DFT results

C2H4 on Al/Ru-terminated RuAl(110) by rev-vdW-DF2 -> shortest adsorbate-to-substrate C–Ru bond distance 2.16 Å, shortest adsorbate-to-substrate C–Al bond distance 2.47 Å, shortest adsorbate-to-substrate H–Ru bond distance 2.00 Å, longest C-H bond length in the adsorbate 1.15 Å, adsorbate C–C bond length 1.45 Å
CH2OH(ads) on Ru(0001) at a preadsorbed p-cymene coverage of 0.6 nm⁻², 1.59 nm² cell, cymene: p-cymene by rev-vdW-DF2 -> shortest adsorbate-to-substrate C–Ru bond distance 2.13 Å, shortest adsorbate-to-substrate H–Ru bond distance 1.99 Å, shortest adsorbate-to-substrate O–Ru bond distance 2.27 Å, longest C-H bond length in the adsorbate 1.15 Å, C–O bond length in the adsorbate 1.48 Å, O–H bond length in the adsorbate 0.98 Å